DFT results

According to HSE, tetragonal Al3Ru4W (I4/mmm) (uniaxial strain ε = -0.75% along [100]) has a calculated energy gap of 0.0 eV.
According to r²SCAN, trigonal VNb3TaN5 (P3m1) has a calculated energy gap of 0.0 eV.
According to PBEsol+D3(BJ), tetragonal KCsTe (P4_2/mmc) has a calculated energy gap of 1.7 eV.
According to DSH, monoclinic ZrTl2Cl4IBr (Cm) has a calculated energy gap of 4.6 eV.
At the GGA-PBEsol level, orthorhombic Au2RbCsO4 (Amm2) (external pressure of 3 GPa) shows a calculated energy gap of 1.5 eV.
According to HISS+SOC, InBiCl6 (P312) has a calculated energy gap of 3.9 eV.
At the GGA-PBEsol level, NiAs-type niobium monosulfide (uniaxial strain ε = +1% along [1-100]) shows a calculated energy gap of 0.0 eV.
When SnO2 (P42/mnm) is measured, the band gap is 3.6 eV (n-type). According to r²SCAN, cubic tin dioxide (Pa-3) (uniaxial strain ε = +1% along [111]) has a calculated energy gap of 1.5 eV.
At the DFT-LDA level, rhombohedral GaInF6 (R-3) shows a calculated energy gap of 4.5 eV.
At the DD-RSH-CAM level, monoclinic Ba2SiS2Se2 (P2_1/m) shows a calculated energy gap of 4.4 eV.
At the HSE level, orthorhombic Rb4Br3I (Cmmm) shows a calculated energy gap of 4.9 eV.
According to HISS, cubic PbTiSr2O6 (Fm-3m) (using the Ba2TiPbO6 cell parameters) has a calculated energy gap of 3.6 eV.